formula, system, method, remark, result
F-terminated amorphous Al2O3 (7.2 F nm⁻²), "C atom (bonded to 2 O) of intact adsorbed CO2, surface concentration Γ = 0.90 nm⁻²", r2SCAN ΔSCF on r2SCAN+rVV10 geometries, "not checked against measurements; one small patch, and a learned potential made the glass; the surface is metastable, as it has a lower form", initial-state contribution to the carbon 1s chemical shift from carbon with 2 bonded oxygen neighbours in CO2 vapour 2.19 eV
clean Si(100)-p(2×2) with buckled dimers, "C atom (bonded to N and 2 C; one of 2 alike) of intact adsorbed benzotriazole, surface concentration Γ = 0.85 nm⁻²", r2SCAN ΔSCF on r2SCAN+rVV10 geometries, not checked against measurements, "initial-state part of the C 1s shift (relative to C bonded to N and 2 C in gaseous benzotriazole, a mean over 2 such atoms) 1.81 eV"
α-cristobalite SiO2(101) with 4.9 single silanols per nm², "C atom (in C5H14OSbSiTe; bonded to 2 H, O and C) of the adsorbed product of the step O-Sb(OEt)2* + Te(SiMe3)2 → O-Sb(OEt)(Te(SiMe3))* + SiMe3(OEt) (earlier: Sb(OEt)3 binds at O-H and loses OEt as EtOH), coverage 0.61 per nm²", r2SCAN ΔSCF on r2SCAN+rVV10 geometries, not checked against measurements; the product may have lower forms, "initial-state part of the C 1s shift (relative to C bonded to 2 H, O and C in gaseous Sb(OEt)3) 0.73 eV"
clean (110) surface of tantalum, "C atom (in C6H18N3Si; bonded to 3 H and N; 5.1 Å above the adsorbate-free surface's top heavy atom; one of 5 alike) of reacted SiH(NMe2)3 (split into C6H18N3Si (on Ta) and H (on Ta)), surface concentration Γ = 0.81 nm⁻²", r2SCAN ΔSCF on r2SCAN+rVV10 geometries, not checked against measurements; other products may be lower, "initial-state part of the C 1s shift (relative to C bonded to 3 H and N in gaseous SiH(NMe2)3, after adding the adsorbate-free surface's work function) 1.64 eV"
clean (111) surface of aluminum, "C atom (bonded to 3 H and C; one of 2 alike) of intact adsorbed acetylacetone (enol), surface concentration Γ = 0.91 nm⁻²", r2SCAN ΔSCF on r2SCAN+rVV10 geometries, not checked against measurements, "initial-state part of the C 1s shift (relative to C bonded to 3 H and C in gaseous Hacac, a mean over 2 such atoms, after adding the adsorbate-free surface's work function) 0.09 eV"
β-Ga2O3, "tin at the gallium position next to carbon at the oxygen position, charge -1, on the O site with 4 Ga at 1.87 to 2.07 Å and the Ga site with 6 O at 1.94 to 2.07 Å, atom: C with 3 Ga at 1.88 to 1.97 Å and 1 Sn at 2.06 Å, part of the defect", r2SCAN ΔSCF, such values missed their lab check, initial-state contribution to the C 1s core-level shift relative to interstitial C in charge state +4 -9.97 eV
SiO2 on 4H-SiC(11-20), C atom (bonded to 3 Si at 1.84 to 1.85 Å; 2.3 Å from the defect's centre; 2.2 Å into the 4H-SiC from the interface) at a Si vacancy with added 2 H (charge -1; spin moment 1 μB; 2.1 Å into the 4H-SiC from the interface) in a stack, PBEsol ΔSCF on HSE06 geometries, atoms' shifts narrowly missed their lab check; one small model of the interface, initial-state contribution to the C 1s core-level shift relative to the same atom without the defect -0.47 eV
clean Ge(100)-p(2×2) with buckled dimers, "C atom (bonded to O, and to Ge of the surface) of intact adsorbed CO, surface concentration Γ = 0.78 nm⁻²", r2SCAN ΔSCF on r2SCAN+rVV10 geometries, not checked against measurements, ΔBE_initial(C 1s) vs. C bonded to O in CO(g) 1.48 eV
pristine β-Si3N4(0001), "C atom (bonded to H and 2 C) of intact adsorbed RuCp2, surface concentration Γ = 0.67 nm⁻²", r2SCAN ΔSCF on r2SCAN+rVV10 geometries, "not checked against measurements; the surface is metastable, as it has a lower form; partly dissociated, with a bond stretched by over 18%", "initial-state part of the C 1s shift (relative to C bonded to H, 2 C and Ru in gaseous RuCp2) 1.85 eV"
bare Ti(0001), "C atom (in C6H12NSi2; bonded to 3 H and Si; C-Si 1.86 Å) of reacted SiMe3(NHSiMe3) (split into C6H12NSi2 (on Ti) and 7 × H (on Ti)), coverage 0.84 per nm²", r2SCAN ΔSCF on r2SCAN+rVV10 geometries, not checked against measurements; other products may be lower, "initial-state part of the C 1s shift (relative to C bonded to 3 H and Si in gaseous SiMe3(NHSiMe3), after adding the adsorbate-free surface's work function) 1.56 eV"
"hydroxylated hexagonal La2O3(0001), with 10.0 OH per nm²", "C atom (in C7H11HfN; bonded to H, 2 C and Hf; one of 5 alike) of the adsorbed product of the step O-H* + O-Hf(C5H5)(NMe2)2* → (O)2Hf(C5H5)(NMe2)* + HNMe2 (earlier: HfCp(NMe2)3 binds at O-H and loses NMe2 as HNMe2), coverage 0.83 per nm²", r2SCAN ΔSCF on r2SCAN+rVV10 geometries, "not checked against measurements; one of several forms of this termination; the surface is metastable, as it has a lower form; the product may have lower forms", "initial-state part of the C 1s shift (relative to C bonded to H, 2 C and Hf in gaseous HfCp(NMe2)3) -0.40 eV"
amorphous HfO2 with 6.7 OH per nm², "C atom (bonded to H and 2 C; one of 5 alike) of intact adsorbed benzaldehyde, coverage 0.84 per nm²", r2SCAN ΔSCF on r2SCAN+rVV10 geometries, "not checked against measurements; one small patch, and a learned potential made the glass", "initial-state part of the C 1s shift (relative to C bonded to H and 2 C in gaseous benzaldehyde, a mean over 5 such atoms) 0.43 eV"
4H-CSi, "gallium at the silicon position next to beryllium at the silicon position, 4H polytype, charge -1, on the Si site with 4 C at 1.89 to 1.90 Å, atom: C with 2 Si at 1.83 Å, 1 Be at 1.84 Å and 1 Ga at 2.06 Å, 1.8 Å from the defect", r2SCAN ΔSCF, such values missed their lab check; the ground state's spin is unsure, "initial-state component of the carbon 1s XPS chemical shift, referenced to the same crystallographic site in the defect-free host -0.32 eV"
clean InP(110), "C atom (bonded to H, N and C; one of 2 alike) of intact adsorbed pyridine, surface concentration Γ = 0.68 nm⁻²", r2SCAN ΔSCF on r2SCAN+rVV10 geometries, not checked against measurements, "initial-state part of the C 1s shift (relative to C bonded to H, N and C in gaseous pyridine) 1.60 eV"
"In2O3(111) (bixbyite, fluorinated, bridging F at 3.4 nm⁻²)", "C atom (in C5HF6O2; bonded to O and 2 C; one of 2 alike) of reacted hexafluoroacetylacetone (enol) (split into C5HF6O2 (on In) and H (on O)), surface concentration Γ = 0.56 nm⁻²", r2SCAN ΔSCF on r2SCAN+rVV10 geometries, not checked against measurements; other products may be lower, "initial-state part of the C 1s shift (relative to C bonded to O and 2 C in gaseous Hhfac, a mean over 2 such atoms) 0.08 eV"
OH-terminated m-ZrO2(-111) (4.5 bridging OH nm⁻²), "C atom (in C11H19O2; bonded to O and 2 C; one of 2 alike) of reacted 2,2,6,6-tetramethyl-3,5-heptanedione (enol) (split into C11H19O2 (on Zr) and H (on O)), surface concentration Γ = 0.56 nm⁻²", r2SCAN ΔSCF on r2SCAN+rVV10 geometries, not checked against measurements; other products may be lower, "initial-state part of the C 1s shift (relative to C bonded to O and 2 C in gaseous Hthd, a mean over 2 such atoms) 0.50 eV"
clean NiAl(110), "C atom (bonded to H and 2 C; one of 3 alike) of intact adsorbed pyridine, surface concentration Γ = 1.08 nm⁻²", r2SCAN ΔSCF on r2SCAN+rVV10 geometries, not checked against measurements, "initial-state part of the C 1s shift (relative to C bonded to H and 2 C in gaseous pyridine, a mean over 3 such atoms, after adding the adsorbate-free surface's work function) 1.74 eV"
clean AlN(10-10), "C atom (bonded to 2 C and F) of intact adsorbed hexafluorobutadiene, surface concentration Γ = 1.08 nm⁻²", r2SCAN ΔSCF on r2SCAN+rVV10 geometries, "not checked against measurements; at best metastable, as a reacted form is lower", initial-state part of the C 1s shift (relative to C bonded to 2 C and F in gaseous C4F6) -0.34 eV
clean Cu2O(111), "C atom (in C2F3O2; bonded to 2 O and C) of reacted CF3COOH (split into C2F3O2 (on Cu) and H (on O)), surface concentration Γ = 0.81 nm⁻²", r2SCAN ΔSCF on r2SCAN+rVV10 geometries, "not checked against measurements; another termination may be more stable; the surface is metastable, as it has a lower form; includes a rearrangement of the slab; other products may be lower", "C 1s chemical shift in the initial-state approximation, referenced to carbon bonded to 2 O and one C in the free CF3COOH molecule -0.47 eV"